Calculated properties

## TaRh (P4/mmm, no. 123)
r2SCAN, from the Fermi surface results
⟨ω$_p$⟩: 7.48 eV

## Mg$_3$Mo$_2$Al$_{18}$ (Fd$\bar{3}$m, no. 227)
r2SCAN, from the Fermi surface results
⟨ω$_p$⟩: 1.85 eV

## Co2WAl (Fm-3m)
r2SCAN, from the Fermi surface results
⟨ω$_p$⟩: 3.97 eV

## Zr$_2$OsAl$_3$ (P6$_3$/mmc, no. 194)
r2SCAN, from the Fermi surface results
⟨ω$_p$⟩: 2.85 eV

## Mn$_5$Co$_6$Si (Immm, no. 71)
r2SCAN, from the Fermi surface results
⟨ω$_p$⟩: 2.57 eV

## Mo$_4$Si$_7$ (P$\bar{4}$c2, no. 116)
r2SCAN, from the Fermi surface results
⟨ω$_p$⟩: 2.17 eV

## cubic Laves phase LuCo$_2$ (Fd$\bar{3}$m, no. 227)
r2SCAN, from the Fermi surface results
⟨ω$_p$⟩: 3.47 eV

## LaPtAl (Pnma, no. 62)
r2SCAN, from the Fermi surface results
⟨ω$_p$⟩: 2.58 eV

## CaCo2Si2 (Pnma)
r2SCAN, from the Fermi surface results
⟨ω$_p$⟩: 2.71 eV

## HfCo$_2$Si$_2$ (I4/mmm, no. 139)
r2SCAN, from the Fermi surface results
⟨ω$_p$⟩: 4.50 eV

## MoRe$_7$Al$_4$ (Cm, no. 8)
r2SCAN, from the Fermi surface results
⟨ω$_p$⟩: 4.37 eV

## Ni$_7$Si (P4/mmm, no. 123)
r2SCAN, from the Fermi surface results
⟨ω$_p$⟩: 3.44 eV